DFT results

1. TaPt2S4Se2 (space group P-3m1), on the lattice of TaSn2S4Se2: LDA density of states within about 0.2 eV of the Fermi energy 0.307 states/eV per atom
2. ordered Ge$_{1.5}$Si$_{1.5}$N$_4$ (space group No. 5): PBEsol unit-cell edge length a 9.367 Å, lattice parameter b 6.639 Å, lattice parameter c 6.577 Å, density 4.711 g/cm^3, mean nearest-neighbor separation 1.763 Å, conventional unit-cell parameter β 134.5 °
3. NaZn2 (space group Fd-3m), at 2.5 GPa: PBEsol unit-cell edge length a 7.434 Å, density 4.973 g/cm^3, mean nearest-neighbor separation 2.779 Å
4. CrNaSe$_2$ (space group No. 166), -1.5% uniaxial strain along [1-100]: LDA (remark: doubtful) effective mass of electrons 0.33 m_e
5. ordered Sn$_{0.125}$Si$_{0.875}$C (space group No. 6): r2SCAN V/N 11.0 Å3/atom
6. C3Si (space group P-4m2): PBEsol elastic modulus C$_{33}$ 680.8 GPa, elastic modulus C$_{44}$ 308.8 GPa, Poisson's ratio (Hill) 0.150, empirical-model Hv 39.85 GPa, polycrystalline P-wave velocity 13.83 km/s, aggregate shear-wave velocity V$_S$ 8.877 km/s
7. AlGa$_2$InO$_8$Zn$_2$ (space group No. 6), -1.5% uniaxial strain along [100]: PBEsol (remark: doubtful) reciprocal of the direction-averaged inverse hole effective mass 1.172 m_e
8. HfNbTi2O8 (space group Pm), +2.4% shear strain between [100] and [010]: RPBE (remark: doubtful) density of states within about 0.4 eV of the Fermi energy 0.325 states/eV per atom, spin polarization around the Fermi energy 43.88 %
9. ordered PbS$_{0.5}$Te$_{0.5}$ (space group No. 166): MACE-MPA-0 (machine-learned potential) V/N 31.3 Å3/atom
10. 6H-CSi, +2.4% biaxial strain in the (11-20) plane, other dimensions held: PET-OMat-S (machine-learned potential) E$_{strain}$ 19.68 meV atom⁻¹, mean biaxial stress (tension positive) 11.91 GPa
11. ThGeO4 (space group I41/a), +1.5% biaxial strain in the (001) plane: PBEsol (remark: doubtful) reciprocal of the direction-averaged inverse hole effective mass 1.710 m_e
12. Co$_3$Ni$_5$Sn$_4$V$_4$ (space group No. 215): r2SCAN (remark: doubtful: the average over energy may be far from the value at the Fermi level itself, and can even change the other way) density of states within about 0.4 eV of the Fermi energy 0.860 states/eV per atom